Computed values

We ran r²SCAN+rVV10 on tetragonal CuInSe₂(103) on rhombohedral Sr₃V₂O₈(011̄5) and found that its work of separation is 0.937 J/m², its shortest distance across is 2.18 Å and its interface dipole is 1.37 eV.
We ran r²SCAN+rVV10 with HSE06 band edges on hexagonal AlN(112̄0) covered by monoclinic MoTe₂(001), lattice match 3 (remark: this method failed a lab check: a barrier's change between two metals on one substrate) and found that its electron barrier is 3.62 eV and its hole barrier is 2.02 eV.
When a (011̄2) slab of Pt₃InSn [R3̄m] is calculated with r2SCAN, the work function is 4.78 eV.
We ran r2SCAN on ThHf₆ZrO₁₆ [P4̄2m] and found that its bulk modulus is 180 GPa.
When rhombohedral Al₂O₃(011̄2) on hexagonal GaN(101̄0) is calculated with r²SCAN+rVV10, the work of separation is 1.28 J/m², the shortest distance across is 1.92 Å and the interface dipole is -0.279 eV.
When an a-Al₀.₇Si₀.₃O₀.₃₇N₀.₈₆/4H-SiC stack is calculated with r²SCAN with hybrid band edges (remark: a learned potential made the glass; this method failed a lab check: barrier for electrons), the electron barrier is 0.912 eV.
When a (100) slab of ordered In₀.₅Al₀.₅N [Pna2₁] is calculated with r2SCAN, the surface energy is 1.85 J/m².
We ran r²SCAN+rVV10 with HSE06 band edges on tetragonal PbClF(001)/cubic SrZrO₃(100), lattice match 3 and found that its valence offset (film less substrate) is -1.24 eV and its conduction offset (film less substrate) is -1.80 eV.
When Fm-3m YSb(100) on Fm-3m CaO(100) is calculated with r²SCAN+rVV10, the shortest distance across is 2.20 Å and the interface dipole is 1.94 eV.
When SiO₂(001) [P4₁2₁2]/monoclinic HfZrO₄(001) [ferroelectric hafnia (100)] is calculated with r²SCAN+rVV10 with HSE06 band edges, the valence offset (film less substrate) is -0.889 eV and the conduction offset (film less substrate) is 0.947 eV.
When cubic Ir(111) on tetragonal NiSi₃P₄(102) is calculated with r²SCAN+rVV10, the shortest distance across is 2.28 Å and the interface dipole is 0.624 eV.
When cubic Au(111) on tetragonal MnIr(112) is calculated with r²SCAN+rVV10, the work of separation is 3.21 J/m², the shortest distance across is 2.61 Å and the contact potential is 0.841 eV.